DFT results

formula & space group & case & functional & remark & substitution energy [eV] \\
\hline
ZrCuGe & #62 & substitutional Ti on the Zr site (Ti$_{Zr}$), site fraction 1/8 & vdW-DF2 & doubtful: it includes the strain energy of another functional's geometry & 0.62 \\